The reaction O-H* + HfCl4 → O-HfCl3* + HCl at a full inhibitor layer of (dimethylamino)trimethylsilane (bound by SiMe3(NMe2) + H* → SiC3H9* + C2H7N; 2.8 per nm²) on wurtzite CoO(0001) with 5.7 bridging OH per nm² (a model of cobalt's native oxide) (1.40 nm² cell, gas at 10 Pa) was studied in transition-state theory on r2SCAN+rVV10 (remark: not checked against measurements; from a constrained structure, not a true saddle; the inhibitors move aside, over an unknown barrier; the top may be a constrained point on the way into the layer; with estimated vibrations), where its log10 of the pre-exponential factor for the reaction from the adsorbed state in s⁻¹ at 250 °C equals 10.4 and its log10 k<sub>fwd</sub> (k<sub>fwd</sub> in s⁻¹, adsorbed reactant) at 250 °C equals -2.2.
The reaction [C6H5O]* + HfCl4 → Cl* + [C6H5O]HfCl3 at a full inhibitor layer of phenol (bound by phenol → C6H5O* + H*; 1.7 per nm²), less one molecule per cell, on a-Si<sub>3</sub>N<sub>4</sub> slab terminated by NH<sub>2</sub> (4.3 nm⁻²) and NH (4.3 nm⁻²) (surface cell area 1.16 nm²) was studied in optB88-vdW//r2SCAN+rVV10 (remark: not checked against measurements; its edge-sharing tetrahedra may be unusually reactive; one patch of a glass that a learned potential made; the slab has a lower form), where its reaction energy before product desorption, relative to the separated reactants equals -1.05 eV and its reaction energy from the separated reactants to the separated products equals 0.29 eV.
The reaction O-H* + Ru(acac)3 → O-Ru(acac)2* + Hacac (Ru(acac)3 = tris(acetylacetonato)ruthenium) at a full inhibitor layer of bis(dimethylamino)dimethylsilane (bound by SiMe2(NMe2)2 + H* → SiC4H12N* + C2H7N; 2.1 per nm²), less one molecule per cell, on a-SiO<sub>2</sub> with a surface OH coverage of 4.1 per nm² (1.45 nm² supercell, gas pressure 10 Pa) was studied in transition-state theory on r2SCAN+rVV10 (remark: not checked against measurements; one patch of a glass that a learned potential made; the reference layer relaxed to a lower form; the slab has a lower form; with estimated vibrations), where its log10 of the prefactor of desorption of the gaseous product in s⁻¹ at 250 °C equals 19.1.
The reaction RuO4 → RuO3* + O* at a full inhibitor layer of diethyl sulfide (bound by Et2S → C2H5S* + C2H5*; 2.2 per nm²) on clean TiN (100) facet (surface cell area 1.78 nm²) was studied in rev-vdW-DF2//r2SCAN+rVV10 (remark: not checked against measurements; an unconfirmed saddle; other bonds change too), where its ΔE<sub>TS</sub> (vs. separated reactants) equals -4.42 eV and its shift of the transition-state energy by the inhibitor, inhibited less uninhibited surface, each at its best site equals 1.20 eV.